HSE06 on r2SCAN geometries gives an O atom (bonded to 1 In, 1 Ga and 1 Zn at 1.83 to 2.08 Å) in a-InGaZnO4 (cooling rate 3 K/ps) (defect-free, quenched sample 2) (remark: such values missed their lab check; a learned potential made the glass) a quadrupole coupling C_Q of ¹⁷O of 4.72 MHz.
r2SCAN on r2SCAN+rVV10 geometries predicts that a surface Hf atom (bonded to 7 O, and to O of the adsorbate; 3.7 Å below the adsorbate-free surface's top heavy atom) beside reacted HCOOH (split into CHO2 (on Hf) and H (on O)) on amorphous HfO2 with a surface OH density of 6.7 nm⁻² (coverage 0.84 per nm²) (remark: one small patch, and a learned potential made the glass; other products may be lower) has a Bader charge of Hf (ground state) of 2.66 e and a Bader charge of Hf (with the core hole, counting its charge) of 2.80 e.
B2GP-PLYP-D3(BJ)//ωB97X-D3(BJ) predicts that the gas-phase dissociative ionization e⁻ + RhCp(C2H4)(CO) → RhCp(CO) + C2H4⁺ + 2 e⁻ (remark: not checked against measurements; a ground state's spin is unsure) has a thermochemical threshold energy at 0 K of 12.46 eV.
HSE06 hybrid DFT gives La on Li's site in ferroelectric LiNbO3 (R3c) a distance from the La atom to its nearest neighbour, O (charge +3) of 2.27 Å, a displacement of the La atom from the lattice site (charge +3) of 0.55 Å, a distance from the La atom to its nearest neighbour, O (charge +2) of 2.27 Å, a displacement of the La atom from the lattice site (charge +2) of 0.52 Å, a distance from the La atom to its nearest neighbour, O (charge +1) of 2.26 Å and a displacement of the La atom from the lattice site (charge +1) of 0.57 Å.
RPBE//rev-vdW-DF2 predicts that the reaction Ir(cod)(Cp)* + H* → Ir(cod)* + CpH* on Ir(211) (cod: 1,5-cyclooctadiene) (remark: this method puts whole depositions too far uphill) has a reaction energy (each species adsorbed separately) of -3.21 eV.
rev-vdW-DF2 predicts that an ordered monolayer of the phosphonic acid C12H27O3P (R-PO(OH)2 → RPO3H* + ½ H2, R = dodecyl) on bare TiN(100) (3.2 molecules per nm², 2 per cell) (remark: this kind of calculation missed its lab check; such changes were mostly too negative) has a change in work function on coating of 0.32 eV.
optB88-vdW//rev-vdW-DF2 predicts that the reaction Co(iPr-amd)* → Co(CH3CH(CH2)NC(CH3)NCH(CH3)CH3)* + H* on Al/Co-terminated CoAl(110) (iPr-amd: N,N'-diisopropylacetamidinate) (remark: this method puts whole depositions too far uphill; the program warned about an electronic state) has a reaction energy (each species adsorbed separately) of -0.21 eV.
transition-state theory on r2SCAN+rVV10 predicts that the reaction Si-Si + NH3 → Si-NH2 + H-Si of one molecule with one Si-Si bond in amorphous H12Si108 (a-Si:H, 10 at.% H) (at one 2.33 Å bond picked as typical, with the attacked Si bonded to 4 Si, and the leaving Si to 4 Si at angles of 98°, 99° and 102° to the bond) (remark: not checked against measurements; a learned potential made the glass; other bonds change too; no tunnelling or back reaction) has a log10 of the prefactor in s⁻¹ (including the zero-point term, 25 °C) of 14.3, a log10 of the rate constant in s⁻¹ (once the molecule is beside the bond, 400 °C) of -23.9, a log10 of the prefactor in s⁻¹ (including the zero-point term, 400 °C) of 12.7, a log10 of the rate constant in s⁻¹ (once the molecule is beside the bond, 900 °C) of -8.8 and a log10 of the prefactor in s⁻¹ (including the zero-point term, 900 °C) of 12.2.